DFT results

r2SCAN meta-GGA run on rhombohedral BaGaIrSr (R3m), (11-20) slab, 6.5 Å thick film finished: work function = 2.6 eV
DFT-LDA run on Mn4FeNi5 (C2/m), (110) surface, 7.7 Å film finished: work function = 4.3 eV